orthorhombic Cu10Hg4AlGa (No. 65) | HISS (remark: doubtful: the cell and its end members may not have kept one structure) | Cu5Hg2Al–Cu5Hg2Ga mixing energy (I4/mmm endmembers as reference): 0.370 meV atom⁻¹